Simulation summary

With r²SCAN+rVV10 with HSE06 band edges, we obtain for the hydrogen interstitial (H_i) in orthorhombic GeO in Pca2_1 (at the chemical potential limit most favorable to the defect) (remark: further charges may be stable) a defect formation energy with EF halfway between the VBM and CBM of 1.67 eV.

Calculations on Cr on Ga's site in Ga7BN8 in Cm (site 4b at 0.34 0.24 0.17, in the growth that favours it most) with r²SCAN with HSE06 band edges yield a defect formation energy with EF halfway between the VBM and CBM of 1.12 eV.